{"compound": "baddeleyite-type hafnium oxide", "system": "tantalum–scandium defect pair (Ta_Hf–Sc_Hf), charge -1, spin 1/2, about C1 symmetry, nucleus: O with 3 Hf at 2.13 to 2.25 Å and 1 Ta at 2.18 Å, 2.18 Å from the atom with the most spin", "method": "DD-PBE0 on HSE06 geometries", "isotropic ¹⁷O HFCC [MHz]": 0.53, "anisotropic part b of the ¹⁷O hyperfine interaction (A∥ = a_iso + 2b) [MHz]": -4.26, "atomic spin population (Voronoi partitioning) [electrons]": 0.043}
{"compound": "theta-Al2O3", "space_group": "C2/m", "system": "N on O's site next to a vacancy of Al, charge 0, spin 1, on the Al site with 4 O at a mean 1.77 Å and the O site with 3 Al at a mean 1.83 Å, about Cs symmetry, nucleus: O with 3 Al at 1.76 to 1.89 Å, 2.35 Å from the atom with the most spin, mean of 2 alike", "method": "PBEsol on HSE06 geometries", "isotropic ¹⁷O HFCC [MHz]": -12.2, "anisotropic part b of the ¹⁷O hyperfine interaction (A∥ = a_iso + 2b) [MHz]": -5.54, "quadrupolar coupling constant χ of oxygen-17 [MHz]": 2.65, "atomic spin population (Voronoi partitioning) [electrons]": 0.071}
{"compound": "monoclinic zirconia", "system": "magnesium–fluorine defect pair (Mg_Zr–F_O), charge 0, spin 1/2, on the O site with 3 Zr at a mean 2.09 Å, about C1 symmetry, nucleus: O with 3 Zr at 2.05 to 2.21 Å, 2.66 Å from the atom with the most spin", "method": "HSE", "remark": "this charge is never the stable one", "isotropic ¹⁷O HFCC [MHz]": -13.0, "anisotropic part b of the ¹⁷O hyperfine interaction (A∥ = a_iso + 2b) [MHz]": -10.2, "quadrupolar coupling constant χ of oxygen-17 [MHz]": -1.38, "nuclear quadrupole coupling asymmetry η": 0.87, "atomic spin population (Voronoi partitioning) [electrons]": 0.058, "net s-electron spin within the atom's projector augmented-wave sphere [electrons]": 0.002}